Calculated properties

H-covered Si0.5Ge0.5(100)-(2×1) in which both atoms of every dimer carry one H each, reaction Ge-H* + Hf(NMe2)4 → Ge-Hf(NMe2)3* + HNMe2 (Hf(NMe2)4 = tetrakis(dimethylamido)hafnium), in-plane cell area 1.22 nm² | r2SCAN+rVV10 (remark: one random arrangement of the alloy) | Hf-Ge distance of the bond formed in the reaction, in the product geometry 2.76 Å
Ge(111) terminated by one H atom per outermost Ge atom, reaction Ge-H* + Hf(NMe2)4 → Ge-Hf(NMe2)3* + HNMe2 (ligand exchange on a hydrogen-ended surface), in-plane supercell area 1.25 nm² | r2SCAN+rVV10 | Hf–Ge distance for the bond formed in the reaction, in the product 2.80 Å